First-principles data

* monoclinic TaV₃Ga₂ (C2/m, no. 12): r2SCAN meta-GGA resistivity × MFP, worst axis 26.3 ×10⁻¹⁶ Ω m²
* Mg2Sn (Pnma): r2SCAN meta-GGA resistivity × MFP, worst axis 43.8 ×10⁻¹⁶ Ω m²
* Y3Ni2Au (P4/mmm): r2SCAN meta-GGA resistivity × MFP, worst axis 11.6 ×10⁻¹⁶ Ω m²
* triclinic Hf₃Ni₇ (P-1, no. 2): r2SCAN meta-GGA resistivity × MFP, worst axis 27.0 ×10⁻¹⁶ Ω m²